{"compound": "Ta3AlC2 MAX phase", "method": "r2SCAN", "permittivity at 633 nm (ε1)": 21, "permittivity at 633 nm (ε2)": 34}
{"compound": "HfAu2Zn", "space_group": "P4/mmm", "method": "r2SCAN", "permittivity at 633 nm (ε1)": -9.6, "permittivity at 633 nm (ε2)": 9.0}
{"compound": "TbAsSe", "space_group": "Pnma", "method": "r2SCAN", "permittivity at 633 nm (ε1)": 6.5, "permittivity at 633 nm (ε2)": 17}
{"compound": "HfNiZn11", "space_group": "C2/m", "method": "r2SCAN", "permittivity at 633 nm (ε1)": 0.59, "permittivity at 633 nm (ε2)": 21}
{"compound": "Ba2PtAg", "space_group": "P2_1/m", "method": "r2SCAN", "permittivity at 633 nm (ε1)": -0.13, "permittivity at 633 nm (ε2)": 12}
{"compound": "Sc5Mg2Rh2Ag", "space_group": "P4/mbm", "method": "r2SCAN", "permittivity at 633 nm (ε1)": -4.1, "permittivity at 633 nm (ε2)": 14}
{"compound": "Pd9In2Bi", "space_group": "P4/mmm", "method": "r2SCAN", "permittivity at 633 nm (ε1)": -9.6, "permittivity at 633 nm (ε2)": 30}
{"compound": "PdAu2Zn8", "space_group": "Imm2", "method": "r2SCAN", "permittivity at 633 nm (ε1)": -15, "permittivity at 633 nm (ε2)": 23}